Computed values

r²SCAN+rVV10 run on unsupported (001) nanosheet comprising 8 cationic layers of m-ZrO2 (P21/c), each surface carrying 2 added H2O per 27 Å² (remark: not checked against measurements) finished: cation sublattice layer spacing L1–L2 (L1 at the surface, both faces averaged) = 2.638 Å, cation sublattice layer spacing L2–L3 (L1 at the surface, both faces averaged) = 2.613 Å, cation sublattice layer spacing L3–L4 (L1 at the surface, both faces averaged) = 2.613 Å, cation sublattice layer spacing L4–L5 (L1 at the surface, both faces averaged) = 2.611 Å
r²SCAN+rVV10 run on substrate-free film of 10 cation layers cut parallel to (11-20) from a wurtzite-type ZnO crystal (P63mc), 1 O replaced by 2 F apiece on each surface per 29 Å² cell (remark: not checked against measurements) finished: cation sublattice layer spacing L1–L2 (L1 at the surface, both faces averaged) = 1.679 Å, cation sublattice layer spacing L2–L3 (L1 at the surface, both faces averaged) = 1.569 Å, cation sublattice layer spacing L3–L4 (L1 at the surface, both faces averaged) = 1.644 Å, cation sublattice layer spacing L4–L5 (L1 at the surface, both faces averaged) = 1.599 Å, cation sublattice layer spacing L5–L6 (L1 at the surface, both faces averaged) = 1.629 Å